First-principles data

Formula & Symmetry & System & Method & Result \\
\hline
CCl3F3Si & C2/m & at 1 GPa & BEEF-vdW & hole conductivity effective mass (directional harmonic mean) 2.734 m0 \\
Co4Zn intermetallic & I4/m & 120° spin spiral & rVV10 & electronic DOS in a window of about ±0.4 eV centered on the Fermi energy 2.051 states/eV per atom; largest atomic spin magnetic moment 0.785 μ_B; energy referenced to the solution from a parallel initial spin alignment 155.5 meV per Co atom \\
Mg4Pt2PdAu intermetallic & R-3m & - & PBEsol & cell volume per atom 15.9 A^3/atom \\
lead molybdenum fluoride PbMoF6 & P312 & uniaxial strain ε = +3% along [0001] & sX-LDA & largest atomic spin magnetic moment 1.807 μ_B \\
strontium lanthanum silver silicide SrLaAg2Si2 & Pmma & - & PBEsol & electronic DOS in a window of about ±0.4 eV centered on the Fermi energy 0.588 states/eV per atom \\
C26H8I2F14N2O4 & P-1 & - & HSE06+D3(BJ) & calculated energy band gap 2.44 eV \\
TlSeS & P21/c & - & HSE06 & cell volume per atom 29.8 A^3/atom \\
HfScSrBaO6 & F-43m & - & HSE06 & bulk modulus 147 GPa \\
C22H10Cl4N2 & P-1 & at 2 GPa & PBEsol+D3(BJ) & electron effective mass m* 1.63 m0 \\
SrB2F8 & P-3m1 & - & DD-r²SCANH & calculated minimum direct band gap 14.48 eV \\
cesium silver cadmium telluride CsAgCdTe2 & I-4m2 & - & BLYP & Hill shear modulus 6.02 GPa; Young's modulus E in the Hill approximation 16.16 GPa; second-order elastic constant C11 38.59 GPa; second-order elastic constant C12 5.15 GPa; second-order elastic constant C13 10.64 GPa \\
ordered Zn0.4Cd0.6S0.6Se0.4 & R3m & - & PBEsol & hole conductivity effective mass (directional harmonic mean) 0.253 m0 \\
beryllium silver titanium telluride BeAg2TiTe4 & Ama2 & - & PET-MAD-S 1.6 (machine-learned potential) & bulk modulus 47 GPa \\
RbNaO6 & C2/m & - & rMS-RPBEl & electronic DOS in a window of about ±0.2 eV centered on the Fermi energy 1.544 states/eV per atom \\
TiReS4 & P-3m1 & at 3 GPa & rev-vdW-DF2 & magnetic moment per atom 0.07 μ_B/atom \\
lanthanum aluminum lutetium oxide La2AlLuO6 & Pm & +2% [001] uniaxial strain, lateral dimensions fixed & PBEsol & average distance from each atom to its closest neighbor 2.027 Å; shortest center-to-vertex distance in the O coordination polyhedron 1.777 Å; distance from O to its farthest first-shell neighbor 2.461 Å \\